Fe3Ni24Si5 (Pm-3m) was studied in r²SCAN, where its ρ equals 8.42 g/cm3, its energy above the lowest-energy combination of other phases equals 29 meV per atom, its cohesive energy equals 4.95 eV atom⁻¹ and its DOS at the Fermi level equals 0.65 per eV per atom.
Within r2SCAN+rVV10, Pt3P7 (Pc) is found to have a net spin moment of 0.00 Bohr magnetons per atom.
Within r²SCAN, In2IrO6 (P312) is found to have a site magnetic moment (max.) of 1.04 μ_B, a net magnetization of 0.00 T and an energy gain of the FM state over the most stable alternative spin configuration of -91.9 meV per magnetic atom.
Within r2SCAN+rVV10, PdTa2O7 (P21/c) is found to have an atomic volume of 11.4 Å³/atom.